{"compound": "Ba2CaCeGd2Cu2Ti2O14", "space_group": "P4mm, no. 99", "method": "r2SCAN+U", "E_f [eV per atom]": -3.08}
{"compound": "PtP2S6", "space_group": "R3, no. 146", "method": "r2SCAN+rVV10", "E_f [eV per atom]": -0.30}